DFT results

* Al-substituted R3m InGaZnO4 (Zn-site fraction 4%, dopant density 4.9×10²⁰ cm⁻³), crystal with Ga and Zn in separate layers, periodic array of neutral dopants, at the undoped r2SCAN lattice, no spin-orbit coupling: r2SCAN (remark: the same calculation in HSE06 missed its lab check) computed change in the band gap on doping (between the host-like band edges) 0.008 eV
* 2H-MoS2 (P63/mmc) with Ta on 12.5% of the Mo sites (2.3×10²¹ cm⁻³), bulk layered crystal, periodic array of neutral dopants, at the undoped r2SCAN+rVV10 lattice, no spin-orbit coupling: TASK on r²SCAN+rVV10 geometries (remark: the same calculation in HSE06 missed its lab check; the band edge that is followed isn't the host's outermost in this method) computed change in the band gap on doping (between the host-like band edges) -0.167 eV
* Fd-3m Si_(1−x)B_x with x = 0.463% (2.3×10²⁰ substitutional B atoms per cm³), periodic array of neutral dopants, at the undoped r2SCAN lattice, no spin-orbit coupling: r2SCAN (remark: the same calculation in HSE06 missed its lab check) computed change in the band gap on doping (between the host-like band edges) -0.009 eV
* heavily silicon-doped InAs (F-43m, 1.1×10²¹ dopant atoms/cm³ on 6.25% of the indium sites), periodic array of neutral dopants, at the undoped r2SCAN+rVV10 lattice, no spin-orbit coupling: TASK on r²SCAN geometries (remark: the same calculation in HSE06 missed its lab check) computed change in the band gap on doping (between the host-like band edges) -0.121 eV
* Mo-substituted SnO2 (P42/mnm, Sn-site dopant fraction x = 4.17%, N_Mo = 1.1×10²¹ cm⁻³), periodic array of neutral dopants, at the undoped r2SCAN lattice, no spin-orbit coupling: HSE06 on r²SCAN geometries (remark: this method missed its lab check; other states lie between the host-like edges) computed change in the band gap on doping (between the host-like band edges) 0.138 eV
* 3C-SiC (F-43m) with Te on 1.56% of the C sites (7.6×10²⁰ cm⁻³), periodic array of neutral dopants, at the undoped r2SCAN lattice, no spin-orbit coupling: TASK on r²SCAN geometries (remark: the same calculation in HSE06 missed its lab check) computed change in the band gap on doping (between the host-like band edges) -0.193 eV
* heavily tungsten-doped β-Ga2O3 (C2/m) with dopants occupying 8.33% of the gallium sites (3.2×10²¹ atoms/cm³), periodic array of neutral dopants, site beside 6 O, at the undoped r2SCAN lattice, site symmetry m, no spin-orbit coupling: r2SCAN (remark: the same calculation in HSE06 missed its lab check; dopant states pin the Fermi level, so the carrier count is an estimate) computed change in the band gap on doping (between the host-like band edges) 0.308 eV
* Ge (Fd-3m) with In on 1.85% of the Ge sites (8.1×10²⁰ cm⁻³), periodic array of neutral dopants, at the undoped r2SCAN lattice, no spin-orbit coupling, conduction band edge taken at L: r2SCAN (remark: the same calculation in HSE06 missed its lab check; the band edge that is followed isn't the host's outermost in this method) computed change in the band gap on doping (between the host-like band edges) -0.104 eV